At the DFT-r2SCAN level, hexagonal AlN (P63mc) with Se substituting for 2.78% of the N atoms (1.3×10²¹ cm⁻³) (periodic array of neutral dopants, at the undoped r2SCAN lattice, site symmetry m) (remark: not checked against measurements) shows a mean bond distance between the selenium atom and its first neighbours of 2.299 Å, a shortest nearest-neighbour bond length at the selenium atom of 2.266 Å, a maximum nearest-neighbour distance of Se of 2.339 Å, an off-centre displacement of selenium of 0.09 Å, a total magnetic moment per dopant of 1 μ_B and an average nearest-neighbor distance of the replaced atom in the undoped crystal of 1.891 Å.